DFT results

We ran r2SCAN on ZrHf3S4Se4 (P3m1, no. 156) (biaxial ε∥ = +2.4%, (0001) plane) and found that its hole effective mass mh* harmonically averaged over directions is 0.615 mₑ.
We ran PBEsol on Li9P2N (R-3m, no. 166) ((10-10) in-plane biaxial strain of +3%, no out-of-plane cell relaxation) and found that its hole effective mass mh* harmonically averaged over directions is 0.918 mₑ, its strain energy is 7.653 meV/atom and its average of the two in-plane principal stresses (tension taken as positive) is 2.337 GPa.